{"compound": "IrBaK2O5", "space_group": "Immm", "system": "under 4 GPa pressure", "method": "r2SCAN", "distance from Ir to its farthest first-shell neighbor [Å]": 1.940, "relative change in volume ΔV/V0 [%]": -4.510}
{"compound": "LaCoIr", "space_group": "Imma", "method": "r2SCAN", "distance from Ir to its farthest first-shell neighbor [Å]": 3.102}